Calculated properties

Y₂ThNi₂(001) slab (C2/m), no spin by r²SCAN => surface energy 0.9 J/m²
Zr₂WC₃(101̄) slab (C2/m) by r²SCAN => surface energy 1.5 J/m²
CsSc₂ThTe₂(101̄2) slab (P3̄m1) by r²SCAN => surface energy 0.1 J/m²
LaPt₃Se₄(110) slab (Pm3̄n) by DFT-LDA => surface energy 0.7 J/m²
BaCu₃Si(102) slab (Pmma) by r²SCAN => surface energy 0.8 J/m²
vanadium dioxyfluoride(230) slab (P2₁2₁2₁) by r2SCAN+rVV10 => surface energy 0.5 J/m²
NbFe₂(311) slab (Fd3̄m) by r²SCAN => surface energy 2.7 J/m²
rhombohedral lanthanum aluminate(123̄2) slab (R3̄c) by r²SCAN => surface energy 1.6 J/m²
Ba₂AgScO₄(101) slab (P4/mmm) by r²SCAN => surface energy 0.8 J/m²
Ba₂Pa₂O₇(311) slab (Fd3̄m) by r2SCAN+rVV10 (remark: may be polar) => surface energy 1.5 J/m²
HfNb₃Se₂(001) slab (P4mm) by r2SCAN+rVV10 => surface energy 0.3 J/m²
AcO(101̄2) slab (P3m1) by r2SCAN+rVV10 (remark: perhaps lowered by a distortion) => surface energy 0.8 J/m²
aluminum nitride(021) slab (Cmc2₁) by r²SCAN (remark: may be polar) => surface energy 2.6 J/m²
orthorhombic perovskite neodymium cobaltite(010) slab, no spin by r²SCAN => surface energy 1.7 J/m²
skippenite (Bi₂TeSe₂) (R3̄m), (0001) facet by r²SCAN => surface energy 0.0 J/m²
SiTe₄O₄F₂₀(001) slab (I4̄) by r2SCAN+rVV10 => surface energy 0.1 J/m²